DFT results

When TaNbWAl (P4/mmm) (4 + 4 superlattice) is calculated with DFT (PBEsol), the E_form is -0.1 eV per atom.
We ran BEEF-vdW on monoclinic Hf2CoSb (P21/m, monoclinic) (remark: doubtful: it includes the strain energy of another functional's geometry) and found that its E_form is -0.4 eV per atom.
We ran DFT (r2SCAN) on rhombohedral ZnSbP (R3m, rhombohedral) and found that its E_form is 0.2 eV per atom.
When orthorhombic PbSiGe6C2 (Imm2, orthorhombic) (1 + 1 superlattice) is calculated with SevenNet-l3i5 (machine-learned potential), the E_form is 0.4 eV per atom.
We ran DFT (LDA) on rhombohedral CuCNSe (R3m, rhombohedral) (remark: doubtful: it includes the strain energy of another functional's geometry) and found that its E_form is 0.3 eV per atom.
We ran MACE-MPA-0 (machine-learned potential) on PtRhCo8 (P4/m) (1 + 1 superlattice) and found that its E_form is 0.0 eV per atom.
We ran DFT (PBEsol) on Hf2RuRh (P4/mmm) (4 + 4 superlattice) and found that its E_form is -0.8 eV per atom.
We ran r²SCAN+D3(BJ) on rhombohedral ordered Ta0.5Nb0.5S2 (R3m, rhombohedral) (2 + 2 superlattice) and found that its E_form is -1.3 eV per atom.